amorphous oxide of gallium and zinc, metal atomic ratio 1:5 / r2SCAN meta-GGA (remark: a learned potential made the glass) / proportion of Zn atoms with CN = 3: 4 % / proportion of Zn atoms with CN = 4: 87 % / proportion of Zn atoms with CN = 5: 9 %
amorphous In-Ga-Zn oxide (In:Ga:Zn = 2:1:3) / r2SCAN meta-GGA (remark: a learned potential made the glass) / proportion of Zn atoms with CN = 3: 2 % / proportion of Zn atoms with CN = 4: 79 % / proportion of Zn atoms with CN = 5: 17 % / proportion of Zn atoms with CN = 6: 1 %
amorphous oxide of indium and zinc, metal atomic ratio 1:5 / r2SCAN meta-GGA (remark: a learned potential made the glass) / proportion of Zn atoms with CN = 3: 2 % / proportion of Zn atoms with CN = 4: 85 % / proportion of Zn atoms with CN = 5: 13 %